Computed values

formula  symmetry  measured  method  result
protactinium dicarbide  I4/mmm  -  r²SCAN+rVV10  density ρ 10.67 g cm⁻³; ΔE vs. competing phases 13 meV/atom; E_coh 7.82 eV per atom; density of states at the Fermi energy 0.78 per eV per atom
Y4C5  P2/m  -  r2SCAN meta-GGA  density ρ 4.77 g cm⁻³; ΔE vs. competing phases -2 meV/atom; E_coh 6.53 eV per atom; density of states at the Fermi energy 0.28 per eV per atom
indium monosulfide  Pnnm  density = 5.2 g/cm³ (orthorhombic, 298 K)  r2SCAN meta-GGA  density ρ 4.90 g cm⁻³; ΔE vs. competing phases -37 meV/atom; E_coh 3.37 eV per atom
Li2SnN2  P-3m1  -  r2SCAN meta-GGA  density ρ 5.34 g cm⁻³; ΔE vs. competing phases -65 meV/atom; E_coh 3.57 eV per atom
LaYPd4  F-43m  -  r2SCAN meta-GGA  density ρ 9.34 g cm⁻³; ΔE vs. competing phases 96 meV/atom; E_coh 4.87 eV per atom; density of states at the Fermi energy 0.26 per eV per atom
chalcopyrite silver aluminium telluride  -  -  r²SCAN+rVV10  density ρ 5.36 g cm⁻³; ΔE vs. competing phases -32 meV/atom; E_coh 3.38 eV per atom
CuAlO2  R-3m  density = 5.104 g/cm³ (rhombohedral, X-ray)  r2SCAN meta-GGA  density ρ 5.51 g cm⁻³; E_coh 5.29 eV per atom
Ni5O4(AsO4)2  C2/m  -  r2SCAN meta-GGA  density ρ 5.27 g cm⁻³; ΔE vs. competing phases 39 meV/atom; E_coh 4.47 eV per atom; density of states at the Fermi energy 0.24 per eV per atom